Simulation summary

[harmonic transition-state theory on r²SCAN+rVV10//rev-vdW-DF2] decomposition of surface-bound C2H4 to 2 surface-bound CH2 fragments on the Mo(110) facet (remark: the same calculation in rev-vdW-DF2 missed its lab check on barriers): decadic logarithm of the forward rate coefficient in s⁻¹ at 200 °C = 4.2, decadic logarithm of the forward rate coefficient in s⁻¹ at 300 °C = 5.8, decadic logarithm of the forward rate coefficient in s⁻¹ at 400 °C = 6.9, base-10 logarithm of the per-site reverse rate constant in s⁻¹ at 300 °C and unit coverages = 1.0, log10 γ at 300 °C, γ = reaction probability per gas-surface collision = 0.0
[harmonic transition-state theory on optB88-vdW//rev-vdW-DF2] the reaction Ru(tmm)(CO)3* → Ru(CH2C(CH)CH2)(CO)3* + H* on Ru(0001) precovered with 10.1 O per nm², 1.59 nm² cell, tmm: trimethylenemethane (remark: the same calculation in rev-vdW-DF2 missed its lab check on clean surfaces' barriers; may be too fast, as any rise to the separated fragments isn't counted): decadic logarithm of the forward rate coefficient in s⁻¹ at 200 °C = 2.7, decadic logarithm of the forward rate coefficient in s⁻¹ at 300 °C = 4.5, decadic logarithm of the forward rate coefficient in s⁻¹ at 400 °C = 5.7, log₁₀ of the reaction probability per gas-surface collision at 300 °C, without blocking by the layer = -2.4